DFT results

the gas-phase protolysis WO2ClI + HI → WO2I2 + HCl was studied in ωB97X-D3(BJ), where its new W–I bond length in the first product equals 2.58 angstrom, its MBO(W–I) for the new bond in the first product equals 1.13, its Hirshfeld partial charge on the W atom of the first product equals 0.63 e, its distance between the newly bonded H and Cl atoms in the second product equals 1.28 angstrom and its BO_Mayer(H–Cl) of the new bond in product 2 equals 0.99.